DFT results

an extra H atom in amorphous Ru70Ta30, mean over cells, at the most stable site by r2SCAN (remark: a learned potential made the glass) => distance from H to the nearest host atom 1.83 Å, coordination number of H 5